| Crystal | Case | Functional | Remark | Lasting energy change (of the relaxed slab holding the Ar and whatever left it, at rest, over the untouched slab and the free projectile) [eV] |
|---|---|---|---|---|
| Si(111) fully capped with H on top Si sites, 7.8 nm⁻² of which have been exchanged for Cl | one impact of a neutral 25 eV Ar atom, normal incidence, impact parameter 1.72 Å to Cl (2.1 Å above the top) and 1.72 Å to Si (at the top), slab at 0 K | r²SCAN | not checked against measurements; one trajectory, not a mean | 6.63 |